Within r²SCAN, a suspended 0.45 nm diameter [100]-oriented nanowire of TiSi2 (Cmcm) (4-atom TiSi3 repeat unit) is found to have a bond deficit of the ideal cut normalised to the bulk bond count (r_cut = 3.1 Å) of 53 % and a ratio of undercoordinated to total atoms N_uc/N_tot for the ideal bulk truncation of 100 %.
The F_N-Ge_Ga complex in GaN (energetically preferred configuration in each charge state) was studied in HSE06 (remark: the pair may not be bound; not checked against measurements), where its ε(+3/+1) − E_VBM at ΔV/V = -1.5% (hydrostatic) equals 1.450 eV, its ε(+3/+1) − E_VBM at ΔV/V = +1.5% (hydrostatic) equals 1.505 eV, its (+3/+1) charge transition level above the VBM at -2% biaxial strain in the (001) plane equals 1.346 eV, its (+3/+1) charge transition level above the VBM at +2% biaxial strain in the (001) plane equals 1.433 eV, its thermodynamic transition level (+3/+1) relative to the valence band maximum, uniaxial stress along [100] giving -1% strain, energetically preferred orientation equals 1.405 eV and its thermodynamic transition level (+3/+1) relative to the valence band maximum, uniaxial stress along [100] giving +1% strain, energetically preferred orientation equals 1.449 eV.
Within r²SCAN, diffusion of interstitial gold in Ti3SiC2 (P63/mmc) is found to have a Q_B(Au, TS) from Bader charge analysis of -1.77 e, an Au magnetic moment at the saddle point of 0 Bohr magnetons, a V_rel (saddle point) of 17.0 Å³, a shortest Au–Si separation in the transition-state geometry of 2.36 Å and a shortest Au–Ti separation in the transition-state geometry of 2.66 Å.
Within optB88-vdW on rev-vdW-DF2 geometries, an ordered monolayer of the thiol C2H6S (R-SH → RS* + H*, R = ethyl, H* on a surface anion) on uncoated rutile-phase TiO2(110) (remark: not checked against measurements; sensitive to the slab's thickness; a small difference, which magnifies errors; at one density or more, not every molecule is bonded to the surface; at one density or more, protons moved, so the layer isn't quite the equation's product) is found to have a reaction energy ΔE_r per molecule inserted into the monolayer (from 3.49 to 5.23 molecules/nm², negative if downhill) of -0.4 eV.